First-principles data

We ran r²SCAN on Sc3HfO6 (P2_1/m) and found that its heat of formation is -3.66 eV/atom.
When RhPt3 (P4/mmm) is calculated with MACE-MPA-0 (machine-learned potential), the heat of formation is -0.01 eV/atom.
When Ba5SrO6 (C2/m) is calculated with r²SCAN, the heat of formation is -2.78 eV/atom.
When KFeAs (P4/nmm) is calculated with GGA-PBEsol, the heat of formation is -0.25 eV/atom.
We ran MACE-MPA-0 (machine-learned potential) on ordered AlP0.4Sb0.6 (Imm2) and found that its heat of formation is -0.30 eV/atom.
When Sc5MnCu4 (P4/mmm) is calculated with r²SCAN (remark: doubtful), the heat of formation is -0.23 eV/atom.
We ran r2SCAN+D3(BJ) on ordered WS1.5Se0.5 (P2/m) and found that its heat of formation is -0.89 eV/atom.
We ran r2SCAN+rVV10 on AuAg (P-6m2) (remark: doubtful: it includes the strain energy of another functional's geometry) and found that its heat of formation is -0.05 eV/atom. Experimentally, Ag0.5Au0.5 (alloy, Fm-3m) has a formation enthalpy of -0.95 kcal/mol (solid solution).